First-principles data

Compound; Symmetry; Case; Method; Remark; ¹²¹Sb principal hyperfine coupling constant of smallest magnitude [MHz]; Antimony-121 hyperfine interaction tensor eigenvalue of second-largest magnitude [MHz]; ¹²¹Sb A-tensor eigenvalue with the largest absolute value [MHz]
diamond-cubic Ge; Fd-3m; Sb on Ge's site next to a vacancy of Ge, at the measured lattice, charge 0, spin 1/2, about Cs symmetry, nucleus: Sb with 3 Ge at 2.64 to 2.66 Å, part of the defect, 3.56 Å from the atom with the most spin; HSE06; the isotropic part lacks core polarization; 300; 329; 347